Ti6PtIn in No. 200 | SCAN+rVV10 | volume: 16.5 Å³ per atom
La2Au6Tl in No. 164 | PET-MAD-S 1.6 (machine-learned potential) | elastic constant C44: 28.19 GPa | Poisson's ratio (Hill average): 0.408 | longitudinal speed of sound in a polycrystal: 2.838 km/s | transverse speed of sound in a polycrystal: 1.119 km/s | elastic Debye temperature: 132.7 K
Sr2Cu2TiSe5 in C2/m | r2SCAN meta-GGA | density: 5.394 g/cm³ | mean distance to the nearest neighbour: 2.549 Å | lattice constant a: 13.42 Å | lattice constant b: 3.991 Å | lattice constant c: 9.538 Å | β of the conventional cell: 116.1 °
Ca3GeSe4 in No. 123, on the lattice of Ca3SnSe4 | r2SCAN meta-GGA | calculated band gap: 1.19 eV
Ir2Pt in P-3m1 | DFT-LDA | volume: 14.1 Å³ per atom
TiAgAl in No. 194 | DFT (PBEsol) (remark: without LO-TO splitting) | highest zone-center phonon frequency: 312 cm⁻¹
Cd3HgS3Se in No. 123 | PET-MAD-S 1.6 (machine-learned potential) | shear modulus (Hill average): 31.64 GPa | Young's modulus (Hill average): 83.08 GPa | elastic constant C11: 113.1 GPa | elastic constant C12: 53.74 GPa | elastic constant C13: 51.93 GPa | elastic constant C33: 124.3 GPa
AlSiO3 in No. 162, +1% biaxial strain in the (0001) plane | r2SCAN-L | volume: 10.9 Å³ per atom
Pb4ZnSeTe4 in R3m | AM05 | mean electron effective mass: 0.66 electron masses
SrAl2P2 in No. 194 | DFT (PBEsol) | formation energy: -0.72 eV per atom
NiHf in No. 166 | r2SCAN meta-GGA | density: 11.73 g/cm³ | mean distance to the nearest neighbour: 2.598 Å | lattice constant a: 3.332 Å | lattice constant c: 10.48 Å | shortest distance from Ni to another atom: 2.598 Å
HfSn2S6, 2D sheet, +2.4% biaxial strain in its plane | HSE06@PBE | electron affinity: 5.44 eV
BaSrGa6AlIn in No. 44, +1% biaxial strain in the (010) plane | r2SCAN meta-GGA | volume: 23.2 Å³ per atom
CrAl in No. 227 | HSE06 hybrid DFT | calculated band gap: 0.87 eV
HgSnSeTe in No. 38 | SCAN (remark: doubtful) | mean Fermi velocity: 10.48 10⁵ m/s
C30H15IN9 in No. 1 | rVV10 | largest spin moment on one atom: 0.058 μB
L12 YPd3 | DFT-LDA | density of states within about 0.4 eV of the Fermi level: 0.614 states/eV per atom
NbVMo4 in No. 11, +2.4% biaxial strain in the (001) plane | HSE06 hybrid DFT | density of states within about 0.4 eV of the Fermi level: 0.462 states/eV per atom | mean in-plane stress, positive in tension: 9.011 GPa
C7H3F2Sb in P21/m | r2SCAN+D3(BJ) | formation energy: -0.15 eV per atom
SrPb5Te6 in No. 12, +3% biaxial strain in the (001) plane, other dimensions held | r2SCAN meta-GGA | mean electron effective mass: 0.21 electron masses
Ti3Si in No. 223, on the lattice of V3Si | PET-OMat-S (machine-learned potential) | bulk modulus: 256 GPa
Sr2ScAgO6 in No. 225 | TASK | calculated smallest direct gap: 0.950 eV
Mg4NiRhPd2Sb4 in No. 23 | PET-OMat-S (machine-learned potential) | volume: 20.0 Å³ per atom
Cd7Al in No. 225 | PBEsol+D3(BJ)-ATM | calculated band gap: 0.00 eV